Computed values

With r²SCAN, we obtain for HgZn3S2Se2 (space group P3m1) a ρ of 5.665 g/cc, an average nearest-neighbor distance of 2.396 angstrom, an a of 3.992 angstrom, a c lattice constant of 13.14 angstrom and an avg. NN distance at the Hg site (4 neighbors) of 2.558 angstrom.
With r²SCAN, we obtain for tetragonal SrPd2As2 (space group #139) a ρ of 7.520 g/cc, an average nearest-neighbor distance of 2.711 angstrom, an a of 4.393 angstrom, a c lattice constant of 10.31 angstrom and an avg. NN distance at the Pd site (4 neighbors) of 2.555 angstrom. In the lab, SrPd2As2 (I4/mmm) shows a = 4.383, c = 10.179 Å.
With r²SCAN, we obtain for zinc-blende CdSe (space group F-43m) a ρ of 5.508 g/cc, an average nearest-neighbor distance of 2.656 angstrom, an a of 6.134 angstrom and a mean separation ⟨d⟩ between selenium and its 4 closest neighbors of 2.656 angstrom. Experimentally, CdSe (F-43m) has a density of 5.66 g/cm³ (zinc blende) and a = 6.05 Å (β (cubic)).
Calculations on La4S4TeSe (space group C2/m) with r²SCAN yield a ρ of 4.247 g/cc, an average nearest-neighbor distance of 2.917 angstrom, an a of 7.096 angstrom, a cell length b of 14.17 angstrom, a c lattice constant of 7.098 angstrom and an angle between the a and c axes of the conventional cell of 102.7 deg.
Calculations on cubic ZrV3C4 (space group #221) with GGA-PBEsol yield a ρ of 6.197 g/cc, an average nearest-neighbor distance of 2.139 angstrom, an a of 4.278 angstrom and an avg. NN distance at the V site (6 neighbors) of 2.139 angstrom.
With r²SCAN, we obtain for cubic PtPd6Au (space group #225) a ρ of 14.03 g/cc, an average nearest-neighbor distance of 2.783 angstrom, an a of 7.872 angstrom and an avg. NN distance at the Au site (12 neighbors) of 2.783 angstrom.
With r²SCAN, we obtain for orthorhombic HfGeSi2O8 (space group #71) a ρ of 6.422 g/cc, an average nearest-neighbor distance of 1.824 angstrom, an a of 5.758 angstrom, a cell length b of 6.151 angstrom, a c lattice constant of 6.356 angstrom and an avg. NN distance at the Hf site (6 neighbors) of 2.026 angstrom.
With r²SCAN, we obtain for orthorhombic LaScNiCu (space group #38) a ρ of 6.199 g/cc, an average nearest-neighbor distance of 2.676 angstrom, an a of 4.318 angstrom, a cell length b of 3.630 angstrom, a c lattice constant of 10.46 angstrom and an avg. NN distance at the Sc site (7 neighbors) of 2.867 angstrom.
With r²SCAN, we obtain for GaAl3P3N (space group Pmm2) a ρ of 3.080 g/cc, an average nearest-neighbor distance of 2.214 angstrom, an a of 3.696 angstrom, a cell length b of 3.699 angstrom, a c lattice constant of 10.16 angstrom and an avg. NN distance at the N site (4 neighbors) of 2.031 angstrom.
With r²SCAN, we obtain for triclinic Ba4Zn3HgAs4 (space group #1) a ρ of 5.899 g/cc, an average nearest-neighbor distance of 2.835 angstrom, an a of 5.958 angstrom, a cell length b of 8.391 angstrom, a c lattice constant of 8.396 angstrom and a mean first-shell distance at the Ba site of 3.419 angstrom.
Calculations on LaPtSiN (space group P4/nmm) with r²SCAN yield a ρ of 9.318 g/cc, an average nearest-neighbor distance of 2.081 angstrom, an a of 3.975 angstrom, a c lattice constant of 8.482 angstrom and an avg. NN distance at the Pt site (4 neighbors) of 2.428 angstrom.
Calculations on rhombohedral CdIn2SiO6 (space group #146) with r²SCAN yield a ρ of 6.763 g/cc, an average nearest-neighbor distance of 1.913 angstrom, an a of 5.308 angstrom, a c lattice constant of 14.07 angstrom and an avg. NN distance at the Cd site (3 neighbors) of 2.166 angstrom.
Calculations on YHfSbO6 (space group P312) with r²SCAN yield a ρ of 6.769 g/cc, an average nearest-neighbor distance of 2.038 angstrom, an a of 5.336 angstrom, a c lattice constant of 4.827 angstrom and an avg. NN distance at the Y site (6 neighbors) of 2.314 angstrom.
With r²SCAN, we obtain for Ga4NAs3 (space group Pmm2) a ρ of 5.537 g/cc, an average nearest-neighbor distance of 2.210 angstrom, an a of 3.810 angstrom, a cell length b of 7.683 angstrom, a c lattice constant of 5.304 angstrom and an avg. NN distance at the As site (4 neighbors) of 2.428 angstrom.
Calculations on Sb (space group I4/mmm) with r²SCAN yield a ρ of 7.239 g/cc and an avg. NN distance at the Sb site (12 neighbors) of 3.454 angstrom. When Sb (rhombohedral, R-3m) is measured, the density is 6.7 g/cm³ (293 K).
With r²SCAN+rVV10, we obtain for trigonal Ti3S2Se4 (space group #164) a ρ of 4.581 g/cc, an average nearest-neighbor distance of 2.506 angstrom, an a of 3.495 angstrom, a c lattice constant of 17.94 angstrom and an avg. NN distance at the Ti site (6 neighbors) of 2.506 angstrom.
With r²SCAN, we obtain for rhombohedral MgCd3Pd6Si2 (space group #160) a ρ of 8.959 g/cc, an average nearest-neighbor distance of 2.566 angstrom, an a of 5.492 angstrom, a c lattice constant of 22.48 angstrom, a mean separation ⟨d⟩ between magnesium and its 16 closest neighbors of 3.080 angstrom and a mean separation ⟨d⟩ between cadmium and its 16 closest neighbors of 3.085 angstrom.
Calculations on hexagonal RbCdP (space group #187) with HSE yield a ρ of 4.136 g/cc, an average nearest-neighbor distance of 2.942 angstrom, an a of 4.414 angstrom, a c lattice constant of 5.447 angstrom and an avg. NN distance at the Rb site (12 neighbors) of 3.730 angstrom.
Calculations on orthorhombic CuSn4 (space group #68) with r²SCAN yield a ρ of 7.460 g/cc, an average nearest-neighbor distance of 2.775 angstrom, an a of 6.319 angstrom, a cell length b of 12.01 angstrom, a c lattice constant of 6.317 angstrom and an avg. NN distance at the Cu site (8 neighbors) of 2.779 angstrom.
With GGA-PBEsol, we obtain for monoclinic Ni2PtAu9 (space group #12) a ρ of 18.21 g/cc, an average nearest-neighbor distance of 2.727 angstrom, an a of 4.907 angstrom, a cell length b of 8.499 angstrom, a c lattice constant of 9.260 angstrom and an angle between the a and c axes of the conventional cell of 100.1 deg.
Calculations on HfTiRu2 (space group Fm-3m) (+2.4% biaxial strain in the (001) plane) with r²SCAN yield a ρ of 10.95 g/cc, an average nearest-neighbor distance of 2.764 angstrom, a minimum first-shell coordination distance d_min of Hf of 2.764 angstrom, a longest Hf bond length in the first coordination shell of 2.764 angstrom and a strain component in the direction normal to (001) of -1.155 %.
Calculations on orthorhombic Ca6HfSe5S3 (space group #42) with r²SCAN yield a ρ of 3.864 g/cc, an average nearest-neighbor distance of 2.768 angstrom, an a of 11.52 angstrom, a cell length b of 11.68 angstrom, a c lattice constant of 11.62 angstrom and a mean separation ⟨d⟩ between sulfur and its 5 closest neighbors of 2.837 angstrom.
Calculations on rhombohedral GaAlTe3 (space group #161) with r²SCAN yield a ρ of 5.802 g/cc, an average nearest-neighbor distance of 2.763 angstrom, an a of 7.049 angstrom, a c lattice constant of 19.14 angstrom and an avg. NN distance at the Te site (4 neighbors) of 2.823 angstrom.
Calculations on Y4SnGe3 (space group Cm) with r²SCAN yield a ρ of 5.995 g/cc, an average nearest-neighbor distance of 2.860 angstrom, an a of 8.716 angstrom, a cell length b of 8.067 angstrom, a c lattice constant of 5.876 angstrom and an angle between the a and c axes of the conventional cell of 111.8 deg.
With r²SCAN, we obtain for orthorhombic Ti2AlSiGe (space group #44) a ρ of 4.808 g/cc, an average nearest-neighbor distance of 2.503 angstrom, an a of 3.812 angstrom, a cell length b of 7.335 angstrom, a c lattice constant of 5.520 angstrom and an avg. NN distance at the Ti site (8 neighbors) of 2.741 angstrom.
Calculations on orthorhombic B5N4P (space group #44) with r²SCAN yield a ρ of 3.368 g/cc, an average nearest-neighbor distance of 1.608 angstrom, an a of 2.691 angstrom and a c lattice constant of 3.802 angstrom.
With r²SCAN, we obtain for monoclinic Na2SnZrTe4 (space group #10) a ρ of 5.171 g/cc, an average nearest-neighbor distance of 3.034 angstrom, an a of 7.706 angstrom, a cell length b of 4.316 angstrom, a c lattice constant of 7.776 angstrom and an angle between the a and c axes of the conventional cell of 108.0 deg.
Calculations on Cs2PdH6 (space group Fm-3m) with r²SCAN yield a ρ of 3.446 g/cc, an average nearest-neighbor distance of 1.988 angstrom, an a of 9.001 angstrom and an avg. NN distance at the Cs site (12 neighbors) of 3.242 angstrom.
Calculations on Cs2KRbAgAuP2 (space group P1) with r²SCAN yield a ρ of 4.861 g/cc, an average nearest-neighbor distance of 2.972 angstrom, an a of 6.250 angstrom, a cell length b of 6.377 angstrom, a c lattice constant of 6.807 angstrom and a mean separation ⟨d⟩ between gold and its 2 closest neighbors of 2.409 angstrom.
With GGA-PBEsol, we obtain for cubic Na7LiTe4 (space group #215) a ρ of 3.057 g/cc, an average nearest-neighbor distance of 3.075 angstrom, an a of 7.169 angstrom, a mean separation ⟨d⟩ between lithium and its 4 closest neighbors of 3.014 angstrom and a mean separation ⟨d⟩ between sodium and its 4 closest neighbors of 3.118 angstrom.
With r²SCAN, we obtain for hexagonal AgTlS (space group #187) a ρ of 7.786 g/cc, an average nearest-neighbor distance of 2.795 angstrom, an a of 4.345 angstrom, a c lattice constant of 4.491 angstrom and an avg. NN distance at the Ag site (3 neighbors) of 2.509 angstrom.
Calculations on Au6Sb3TeSe2 (space group Cm) with GGA-PBEsol yield a ρ of 11.53 g/cc, an average nearest-neighbor distance of 2.686 angstrom, an a of 6.955 angstrom, a cell length b of 12.02 angstrom, a c lattice constant of 6.727 angstrom and an angle between the a and c axes of the conventional cell of 110.1 deg.